First-principles data

AuSi$_{2}$N$_{3}$ (space group #36) (+2.4% equibiaxial strain in (100), other strain components zero) was studied in PET-OMat-S+D3(BJ) (machine-learned potential), where its energy relative to the unstrained cell equals 16.88 meV/atom and its mean in-plane stress, positive in tension equals 9.781 GPa.
Within rigid-ion Morse (force field), Mg2SiO4 (space group P-3m1) (+1% uniaxial strain along [0001]) is found to have an energy relative to the unstrained cell of 0.955 meV/atom and a uniaxial stress, positive in tension of 2.854 GPa.
Within DFT (LDA), ordered InP$_{0.5}$Sb$_{0.5}$ (space group #115) (+3.6% shear deformation between [100] and [001]) is found to have an energy relative to the unstrained cell of 3.888 meV/atom and a shear stress of 1.195 GPa.
Cs2TiF6 (space group P-3m1) (-1.5% biaxial strain in the (0001) plane) was studied in WC, where its energy relative to the unstrained cell equals 1.413 meV/atom and its mean in-plane stress, positive in tension equals -0.839 GPa.
In4Ga2P3As3 (space group Cm) (-2% uniaxial strain along [001]) was studied in DFT (r2SCAN), where its energy relative to the unstrained cell equals 2.082 meV/atom and its uniaxial stress, positive in tension equals -1.283 GPa.
Within PET-MAD-S 1.6 (machine-learned potential), Hf3Ge2 (space group P4/mbm) (+3.6% uniaxial strain along [110], other dimensions held) is found to have an energy relative to the unstrained cell of 13.43 meV/atom and a uniaxial stress, positive in tension of 6.233 GPa.
Within MACE-MPA-0 (machine-learned potential), CdIn$_{2}$Se$_{4}$ (space group #121) ((001) in-plane biaxial strain of +2.4%) is found to have an energy relative to the unstrained cell of 4.231 meV/atom and a mean in-plane stress, positive in tension of 0.908 GPa.
Within DFT (PBE), ordered Si$_{0.5}$Ge$_{0.5}$ (space group #8) (+3% equibiaxial strain in (001), other strain components zero) is found to have an energy relative to the unstrained cell of 21.85 meV/atom and a mean in-plane stress, positive in tension of 4.941 GPa.
Within rigid-ion Morse (force field), ordered Mg$_{0.5}$Zn$_{0.5}$O (space group #156) (-1.6% strain applied along the [0001] axis) is found to have an energy relative to the unstrained cell of 0.580 meV/atom and a uniaxial stress, positive in tension of -0.915 GPa.
BiInO3 (space group Pnma) (+1% biaxial strain in the (001) plane) was studied in PET-OMAD-S+D3(BJ) (machine-learned potential), where its energy relative to the unstrained cell equals 1.919 meV/atom and its mean in-plane stress, positive in tension equals 2.085 GPa.
Within PET-OMat-S (machine-learned potential), ordered Si$_{0.5}$Ge$_{0.25}$Sn$_{0.25}$ (space group #8) (+3.6% shear deformation between [010] and [100]) is found to have an energy relative to the unstrained cell of 3.304 meV/atom and a shear stress of 1.206 GPa.
Within GFN1-xTB (tight binding), ZrSi$_{5}$N$_{8}$ (space group #82) (+1.6% [100] uniaxial strain, lateral dimensions fixed) is found to have an energy relative to the unstrained cell of 2.194 meV/atom and a uniaxial stress, positive in tension of 3.944 GPa.
Within DFT (PBE), InAlB$_{2}$N$_{4}$ (space group #6) ((010) in-plane biaxial strain of +2%) is found to have an energy relative to the unstrained cell of 9.864 meV/atom and a mean in-plane stress, positive in tension of 7.886 GPa.
YScN$_{2}$ (space group #156) (+3% [0001] uniaxial strain, lateral dimensions fixed) was studied in DFT (PBE), where its energy relative to the unstrained cell equals 12.76 meV/atom and its uniaxial stress, positive in tension equals 10.64 GPa.
ZrSiO4 (space group F-43m) (-1.5% biaxial strain in the (110) plane) was studied in DFT (PBEsol), where its energy relative to the unstrained cell equals 3.407 meV/atom and its mean in-plane stress, positive in tension equals -1.517 GPa.
Within vdW-DF, AgBiI4 (space group Imma) (+1.5% shear strain between [100] and [001]) is found to have an energy relative to the unstrained cell of 0.164 meV/atom and a shear stress of 0.081 GPa.